DFT results

We ran DFT-PBEsol on the (11-20) surface of GaAl4As3Sb2 (R3m) (6.2 Å film) (remark: doubtful: the gap is so narrow that the bands may be crossed or inverted) and found that its calculated smallest direct gap is 0.059 eV.

We ran DFT-PBEsol on the (010) surface of In2BrI (Amm2) (9.3 Å film) and found that its mean distance to the nearest neighbour is 3.029 Å, its distance between the film's outermost nuclei is 7.579 Å and its shortest distance between two atoms is 2.849 Å.